{"compound": "OH-terminated amorphous SiO₂ (4.1 OH nm⁻²)", "system": "C atom (in a molecule with no bond to the surface; bonded to 3 H and O) of intact adsorbed SiMe3(OMe), adsorption density 0.69 nm⁻²", "method": "HSE06 ΔSCF on r²SCAN+rVV10 geometries", "remark": "not checked against measurements; one small patch, and a learned potential made the glass; the surface is metastable, as it has a lower form", "core-level C 1s binding-energy shift (relative to C bonded to 3 H and O in gaseous SiMe3(OMe)) [eV]": -0.39}